DFT results

compound & system & theory & remark & surface excess energy per unit area relative to the parent crystal, averaged over both sides [J/m²] & relative energy ΔE referenced to monoclinic P21/c bulk [meV per cation] \\
\hline
a free-standing (101) film of 6 cation layers cut from polar orthorhombic (Pca21) Hf0.5Zr0.5O2 & polar axis c, Hf and Zr in alternate planes, bare & LDA on r2SCAN+rVV10 geometries & not checked against measurements; includes the effect of the field from its faces' net charge & 2.099 & 847.0 \\